* TlHgAsS3 (Cmce), holes: HSE06 with spin–orbit coupling Seebeck coefficient at 300 K (doping 1e+18 per cm³) 581 μV/K, Seebeck coefficient at 300 K (doping 1e+19 per cm³) 385 μV/K, Seebeck coefficient at 300 K (doping 1e+20 per cm³) 208 μV/K, Seebeck coefficient at 300 K (doping 1e+21 per cm³) 69 μV/K
* SnGeTe2 (Pm), Ge 3d5/2 core level: hybrid DFT (HSE06) binding energy from the valence band top 29.68 eV
* ordered Mg₀.₂Cd₀.₈Se (I4̄), electrons as charge carriers: HSE06 with spin–orbit coupling Seebeck coefficient at 300 K (doping 1e+18 per cm³) -244 μV/K, Seebeck coefficient at 300 K (doping 1e+19 per cm³) -88 μV/K, Seebeck coefficient at 300 K (doping 1e+20 per cm³) -23 μV/K
* Ca₂BiF (P2₁/c), at 300 K: r2SCAN+rVV10 median free path (heat carriers) 36 nm, median speed (heat carriers) 2.0 km/s, median lifetime (heat carriers) 14 ps
* ThOS (P4/nmm): DFT (r2SCAN) isochoric specific heat at 298 K 0.233 J/(g K)
* MgMnGe₂O₆ (C2/c), at 300 K: r2SCAN+U frequency below which heat is carried in 100 nm grains (50%) 89 cm-1, frequency below which heat is carried in 100 nm grains (90%) 251 cm-1
* GdCoGa₂ (Cmmm): DFT (r2SCAN) highest phonon frequency 311 cm-1, mean phonon frequency 148 cm-1, Debye temperature of the mean phonon frequency 284 K, widest phonon gap 0 cm-1, zero point energy 27.5 meV/atom, isochoric specific heat at 298 K 0.267 J/(g K)
* Ag₂Cu₂O₃ (I4₁/amd): r2SCAN and PBEsol+U highest polar longitudinal frequency 652 cm-1
* Am₄OBr₆ (P6₃mc), at 300 K: r2SCAN+rVV10 frequency below which heat is carried in 100 nm grains (50%) 21 cm-1, frequency below which heat is carried in 100 nm grains (90%) 72 cm-1
* CoGa₂S₄ (I4̄), at 600 K: DFT (r2SCAN) median free path (heat carriers) 71 nm, median speed (heat carriers) 2.8 km/s, median lifetime (heat carriers) 22 ps
* Nd₂O₂S (P3̄m1), electrons as charge carriers: hybrid DFT (HSE06) highest power factor over relaxation time (300 K) 6.5 ×10¹⁰ W/(m K² s), highest power factor over relaxation time (600 K) 17 ×10¹⁰ W/(m K² s), highest power factor over relaxation time (900 K) 32 ×10¹⁰ W/(m K² s)
* La₂TeI₂ (R3̄m): r2SCAN+rVV10 rms displacement along one axis at 298 K (La) 0.127 Å, rms displacement along one axis at 298 K (Te) 0.122 Å, rms displacement along one axis at 298 K (I) 0.138 Å